According to ωB97M-V//r2SCAN+rVV10, Zr(NMe2)4 adsorbed on 4H-SiC(0001), with one OH on each top Si atom (coverage 1.02 per nm², reacted: ZrC8H26N4 (with H2 from the surface, on O)) (remark: not checked against measurements; an idealized termination; other products may be lower) has a reactive adsorption energy from the gas (negative if exothermic) of -2.98 eV.
According to a collision-limit estimate on CCSD(T)//PBE0-D3(BJ), the gas-phase reaction AlMe2(OCH2CF3) → AlMe2 + OCH2CF3 (remark: not checked against measurements) has a log10 of the upper limit to the high-pressure-limit rate constant (s⁻¹) at 200 °C of -37.5, a log10 of the upper limit to the high-pressure-limit rate constant (s⁻¹) at 300 °C of -27.5 and a log10 of the upper limit to the high-pressure-limit rate constant (s⁻¹) at 400 °C of -20.6.
According to RPBE//rev-vdW-DF2, the reaction Al(CH3)3Cl* → Al(CH3)3* + Cl* on Co(0001) (remark: a bond is so stretched that an adsorbate may be little more than its pieces; only an estimate, as no saddle converged; a reactant or product has no intact minimum) has an E_a from the adsorbed reactant of 0.17 eV.
At the a collision-limit estimate on ωB97M-V//PBE0-D3(BJ) level, the gas-phase reaction ZrH3 → ZrH2 + H (remark: not checked against measurements; a ground state's spin is unsure) shows a log10 of the upper limit to the high-pressure-limit rate constant (s⁻¹) at 200 °C of -17.7, a log10 of the upper limit to the high-pressure-limit rate constant (s⁻¹) at 300 °C of -11.8 and a log10 of the upper limit to the high-pressure-limit rate constant (s⁻¹) at 400 °C of -7.6.
At the HSE06-D3//r2SCAN+rVV10 level, adsorbed HF on clean MgO(100) (coverage 0.71 per nm², reacted: split into F (on Mg) and H (on O), 1 F-H bond opened) (remark: not checked against measurements) shows a reactive adsorption energy from the gas (negative if exothermic) of -1.10 eV.
At the r2SCAN+rVV10 level, an inhibitor layer of iodoethane (bound by EtI → C2H4* + I* + ½ H2) on bare W(110) (1.48 nm² cell) (remark: this method missed its lab check on layers' densities and losses; the first product reacted further) shows a stepwise reaction energy per added molecule for a coverage increase from 0 to 0.7 molecules/nm² of -3.46 eV, a stepwise reaction energy per added molecule for a coverage increase from 0.7 to 1.3 molecules/nm² of -3.46 eV, a stepwise reaction energy per added molecule for a coverage increase from 1.3 to 2 molecules/nm² of -3.23 eV, a stepwise reaction energy per added molecule for a coverage increase from 2 to 2.7 molecules/nm² of -2.39 eV and a stepwise reaction energy per added molecule for a coverage increase from 2.7 to 3.4 molecules/nm² of -0.43 eV.
According to HSE06-D3(BJ)//r2SCAN+rVV10, the etch step H2O2(g) → OH (on the site's neighbour Si) + OH (on the site's own Si), with the surface's Si-Si parted (the first reaction of H2O2 near the Si-O back bond of (*O)2(*SiH)SiH; O inserted in two of its back bonds) on Si(100)-(2×1):H with one H per dimer atom (simulation cell of 1.18 nm²) (remark: r2SCAN+rVV10 missed its lab check on barriers; another bond may react more easily) has a forward barrier from the adsorbed state of 0.87 eV, a TS energy relative to isolated reactants of 0.63 eV, an E_a (reverse) of 6.48 eV and an overall E_a (max. rise from any state to a later state) of 0.87 eV.
At the r²SCAN level, substitutional Cl on the O site in amorphous In-Zn-O (In:Zn = 1:2) (O site originally coordinated by three Zn at 1.92, 1.99 and 2.08 Å and one In at 2.10 Å) (remark: a learned potential made the glass; not checked against measurements; one site in one model; the ion has left its site, so it's more like an interstitial near a neutral vacancy; in a larger cell the conduction band may take its electrons) shows a (−/+) transition level below the conduction band of -1.61 eV.
According to transition-state theory on HSE06-D3(BJ)//r2SCAN+rVV10, thiophene adsorbed on amorphous Al2O3 surface with an OH density of 7.2 nm⁻² (A = 1.11 nm² per cell) (remark: not checked against measurements; includes a surface proton's move; one patch of a glass that a learned potential made; the slab has a lower form) has an Arrhenius activation energy E_a,des for desorption of the intact molecule, T = 250 °C of 0.76 eV, a log10 k_des (k_des in s⁻¹) for desorption of the intact molecule at 150 °C of 6.9, a log10 k_des (k_des in s⁻¹) for desorption of the intact molecule at 250 °C of 8.6, a log10 k_des (k_des in s⁻¹) for desorption of the intact molecule at 350 °C of 9.8 and a log10 k_des (k_des in s⁻¹) for desorption of the intact molecule at 450 °C of 10.6.
At the ωB97M-V without VV10//ωB97X-D3(BJ) level, gaseous Ir(NMe2) (name: (dimethylamido)iridium) shows a molecular dipole moment of 0.81 D.
At the RPBE on r2SCAN geometries level, 1/2[1-10](110) slip in ZrN (space group Fm-3m) (compressed by 3% perpendicular to the plane, with the work term for that constant stress included) (remark: not checked against measurements) shows a γ_us (normal relaxation only) of 1826 mJ/m².
At the PBEsol level, Bi solute substituting for Ta at the screw dislocation with Burgers vector 1/2⟨111⟩ in Ta (space group Im-3m) (Burgers vector b = 1/2⟨111⟩, ξ = ⟨111⟩, linear defect density of 1 per 8.5 Å) shows a shortest bond length of Bi at the dislocation core of 2.86 Å, a net charge of Bi at the dislocation core from Löwdin population analysis of 0.01 e, a distance of the lowest-energy site from the dislocation core centre of 3.0 Å and a ΔV/V (Voronoi) of its most favorable site in the clean core of 0.6 %.